B20 NiSi (space group P2_13) (+1.2% uniaxial strain parallel to [111]) was studied in LDA, where its density of electronic states g(E) within roughly 0.2 eV on either side of the Fermi level equals 0.333 states/eV per atom, its energy relative to the unstrained structure equals 1.078 meV per atom and its tension-positive uniaxial stress equals 2.436 GPa.
YRe2Ga2C (space group P4/mmm) was studied in SCAN+rVV10, where its density of electronic states g(E) within roughly 0.2 eV on either side of the Fermi level equals 0.417 states/eV per atom.